DFT results

## wurtzite AlN (P6₃mc), B_{Al}-Y_{Al} complex, charge +1, spin 1/2, about Cs symmetry, nucleus: Al with 4 N at 1.87 to 1.94 Å, 1.94 Å from the atom with the most spin
r2SCAN on HSE06 geometries results
²⁷Al nuclear quadrupole coupling constant (NQCC): 6.25 MHz
net unpaired spin inside the atomic Voronoi polyhedron: -0.002 electrons